When orthorhombic MgO5Si2 (Ima2) is calculated with HSEsol, the calculated minimum direct energy gap is 6.64 eV, the calculated density is 2.80 g cm⁻³ and the energy relative to competing phases is 47 meV/atom.
When orthorhombic Al2FeY (Cmcm) is calculated with r2SCAN meta-GGA, the calculated density is 4.47 g cm⁻³, the energy relative to competing phases is 105 meV/atom, the cohesive energy of the solid is 4.32 eV per atom and the density of states at the Fermi level is 0.55 per eV per atom.
We ran r²SCAN+rVV10 on monoclinic Ag2Bi2Ca2Ge2H2O2Se7 (P21/m) and found that its formation energy is -0.90 eV per atom.
We ran r2SCAN meta-GGA on orthorhombic CoFeHfScSi2 (Pmn21) and found that its cell volume per atom is 14.5 Å3/atom.